Simulation summary

formula  space group  theory  remark  mixing enthalpy with respect to I41/a YNbO4 and I41/a YVO4 [meV per atom]
VNbY2O8  No. 82  PET-OMat-S (machine-learned potential)  doubtful: the cell and its end members may not have kept one structure  3.260